Simulation summary

Au<sub>3</sub>HfS<sub>4</sub> [P-43m, no. 215] by vdW-DF2 => bulk modulus K 24 GPa
AgKCsSb [P2<sub>1</sub>/m, no. 11] by BEEF-vdW => bulk modulus K 15 GPa
PbBaTe<sub>2</sub> [R3m, no. 160] by PET-MAD-S 1.6 (machine-learned potential) => bulk modulus K 34 GPa
Zr4GaO2S [P-6m2] by SevenNet-0 (machine-learned potential) => bulk modulus K 142 GPa